DFT results

According to HSE06, Au substituting for Hf in monoclinic hafnia (charge -2, spin 1/2, about C1 symmetry, nucleus: O with 3 Hf at 2.13 to 2.18 Å and 1 Au at 2.23 Å, 2.23 Å from the atom with the most spin) has a p-projected spin magnetization within the atom's PAW sphere of 0.102 electrons. According to HSE06, As substituting for Si in quartz (silicon dioxide) (space group P3$_2$21, No. 154) (charge 0, spin 1/2, about C2 symmetry, nucleus: O with 1 Si at 1.62 Å and 1 As at 1.82 Å, 1.82 Å from the atom with the most spin, mean of 2 alike) (remark: this charge is never the stable one) has a p-projected spin magnetization within the atom's PAW sphere of 0.193 electrons.